Computed values

clean Mo(110) surface, MoO2Br2 adsorbed on a full inhibitor layer of acetic acid (bound by AcOH → C2H3O* + O* + ½ H2; 3.9 per nm²), less one molecule per cell,, 1.54 nm² of surface per supercell; r²SCAN+rVV10; shortest distance from the molecule's O to the surface's Mo 2.06 Å; shortest distance from the molecule's Mo to an inhibitor's O 2.09 Å; height of the precursor's Mo above the undisturbed layer's top heavy atom -0.4 Å; net Bader charge of the adsorbed molecule -0.79 e
gas-phase reaction Ru(guan)2 → Ru(guan) + guan, guan: N,N'-diisopropyl-2-dimethylamidoguanidinato; PBE0-D3(BJ) (remark: not checked against measurements; a ground state's spin is unsure); bond dissociation enthalpy at 298 K 440.1 kJ/mol; reaction entropy at 298 K and 1 bar 244 J/(mol K)